Simulation summary

Ga-Zn-O in the amorphous phase (Ga:Zn at. ratio 1:1), O atom (bonded to 1 Ga and 2 Zn; 3.38 Å from the defect) at interstitial H (charge -1; as a hydroxyl; nearest metals Zn at 2.2 Å, Zn at 2.4 Å, Ga at 2.5 Å, Ga at 3.0 Å and Ga at 3.0 Å) by r²SCAN (remark: such values missed their lab check; a learned potential made the glass; metals trap two of the electrons; includes a lasting rearrangement of the glass) -> ¹⁷O quadrupole coupling constant (C_Q) 4.94 MHz, EFG asymmetry parameter η 0.56
In-Zn-O in the amorphous phase (In:Zn at. ratio 1:2), O atom (bonded to 1 In and 3 Zn; 3.09 Å from the defect) at an O vacancy holding two H (charge 0; as two H on metals; the missing O was bonded to 2 In and 2 Zn; nearest metals Zn at 1.9 Å, In at 2.4 Å, Zn at 2.6 Å, In at 2.8 Å and Zn at 3.0 Å) by LAK on r2SCAN geometries (remark: such values missed their lab check; a learned potential made the glass) -> ¹⁷O quadrupole coupling constant (C_Q) -1.17 MHz